Formula; Symmetry; Case; Theory; Remark; Effective mass of electrons [m₀]
LiCuAl2Se2S2; C2; -; DFT-r2SCAN; -; 0.33
Al2TeSe; #186; -; mTASK; doubtful; 0.49
LiBSe2; #122; -1% uniaxial strain along [001]; DFT-HSE06; -; 0.39
C18H16Cl2N4Pd; #2; -; HSE06+D3; doubtful; 8.34